formula & symmetry & system & functional & remark & result \\
\hline
Sn2PbSi & Pmm2 & - & DFT-PBE & - & calculated density 5.850 g/cm3; mean nearest-neighbour distance 2.741 Å; a 4.509 Å; lattice constant b 4.569 Å; lattice parameter c 6.512 Å; mean distance between the lead site and the 4 closest atoms 2.825 Å \\
ordered Zr$_{0.25}$Ti$_{0.75}$N & No. 166 & +3% biaxial strain in the (0001) plane & DFT-PBE & - & calculated energy band gap 0.00 eV \\
HfZrTi2S8 & Pm & - & PBE0+D3(BJ)-ATM & - & calculated energy band gap 1.99 eV \\
CsRbGeI6 & F-43m & on the lattice of CsRbSnI6 & MACE-MPA-0 (machine-learned potential) & without LO-TO splitting & highest phonon wavenumber at q = 0 (without LO–TO splitting) 107 cm-1 \\